DFT results

Calculations on AgLi4NBr2 [R-3m] with PBE0-1/3 (remark: without LO-TO splitting) yield an ω_max(Γ) of 688 1/cm.

Calculations on InGaSSe [P3m1] (-1.5% biaxial strain in the (0001) plane) with PBEsol+D3(BJ) yield a calculated minimum vertical band gap of 0.793 eV.

With r²SCAN, we obtain for Al3InN4 [P3m1] ((0001) plane strained biaxially by +0.8%) a lattice strain Δd/d_0 of the (0001) planes of -0.443 %.

Calculations on Heusler Fe2SnTi (sheared by +3.6% between the [001] and [110] axes) with MACE-MPA-0 (machine-learned potential) (remark: without LO-TO splitting) yield an ω_max(Γ) of 253 1/cm.

Calculations on BLaPt3 [P4mm] with GGA-PBEsol yield an atomic volume of 16 Å3/atom.

Calculations on PbFCl-type LaSeF [P4/nmm] with GGA-PBEsol (remark: without LO-TO splitting) yield an ω_max(Γ) of 290 1/cm.

Calculations on Ti4W [I4/m] with vdW-DF-C09 yield a N(E) within ~0.2 eV of E_F of 1.595 states/eV per atom.

Calculations on GeSi3O8 [Pmmm] with HSE06 yield a calculated band gap of 6.2 eV.

With WC, we obtain for AgAuInPd [Pmmm] (lattice fixed to that of PdAuCuIn) a N(E) within ~0.2 eV of E_F of 0.384 states/eV per atom and a mean magnitude of the group velocity on the Fermi surface of 7.581 10⁵ m/s.

With SG4, we obtain for Fr2RbH3 [I4/mmm] a calculated band gap of 2.0 eV.

With HSE06, we obtain for Cd2MgO3 [Cc] a calculated minimum vertical band gap of 2.005 eV.

With revTPSS, we obtain for CaCuP [P63/mmc] a N(E) within ~0.2 eV of E_F of 0.149 states/eV per atom.

With GGA-PBEsol, we obtain for N3NbTa2 [Cm] an E_f of -1.3 eV atom⁻¹.

With r²SCAN, we obtain for O4SrY [Cm] (remark: doubtful: a missing or small moment may come from starting with too little spin, or none) a N(E) within ~0.2 eV of E_F of 1.049 states/eV per atom.

With r²SCAN, we obtain for Ba2CN2Br2 [C2/m] (-1.5% biaxial strain in the (001) plane) a lowest zone-center optical phonon frequency (negative if imaginary) of 60.31 1/cm, an average electronic part of the relative permittivity of 3.192 and an isotropically averaged refractive index n(λ → ∞) of 1.787.

With GGA-PBEsol, we obtain for Ir2O8TiV [Immm] an E_f of -1.8 eV atom⁻¹.

With GGA-PBEsol, we obtain for BeCd2Hg2S5 [Imm2] a conduction-band effective mass of 0.09 m₀.

Calculations on BeLiVO4 [I-4] (+0.75% biaxial strain in the (100) plane) with PBEsol+DMFT yield a largest paramagnetic-state d-shell local moment at long times of 0.049 μB and a maximum instantaneous local moment of a d shell of 1.465 μB.

With vdW-DF-cx, we obtain for CaINSr [P-3m1] a bulk modulus K of 53 GPa.

With r²SCAN, we obtain for MgSe [R3m] a calculated band gap of 3.3 eV. Measurements on MgSe (zinc blende, F-43m) find a band gap of 4.05 eV (300 K).

Calculations on MnO6Sn2Zn [R3] with HISS yield a lowest zone-center optical phonon frequency (negative if imaginary) of 124.2 1/cm.

With r2SCAN+SOC, we obtain for Al4NP2Sb [P-4m2] (+1.6% biaxial strain in the (110) plane, other dimensions held) a total energy per atom referenced to zero strain of 6.179 meV per atom and a mean in-plane stress (negative in compression) of 3.131 GPa.

Calculations on Cs2TeO4 [I4/mmm] with HSE06 yield a lowest zone-center optical phonon frequency (negative if imaginary) of 71.13 1/cm.

Calculations on BeS2Zn [Cm] with GLLB-SC yield a hole effective mass m_h* harmonically averaged over directions of 0.530 m₀.